Simulation summary

With HISS, we obtain for LuFeNO in P4/mmm (spins parallel) a largest local spin magnetic moment μ_spin of 3.570 μ_B.
Calculations on In4Te2SeS in R3m with r2SCAN+D3(BJ) yield a m_h* (harmonic average over directions) of 0.187 m0.
With r²SCAN, we obtain for LaCoAl6 in P4/mmm a DOS near E_F (about ±0.2 eV) of 0.395 states/eV per atom.
Calculations on HfCr2TiN2 in Pm with r²SCAN (remark: doubtful) yield a formation enthalpy of -0.87 eV per atom.